Simulation summary

CaLaCd2 (110) surface (space group Fm-3m), thickness t = 5.4 Å by PBE+D4 => average DOS within approximately ±0.2 eV of the Fermi level 0.698 states/eV per atom
ditantalum silicide (101) surface (space group I4/mcm), thickness t = 7.8 Å by PET-OMat-S (machine-learned potential) => γ_surf 2.52 J m⁻²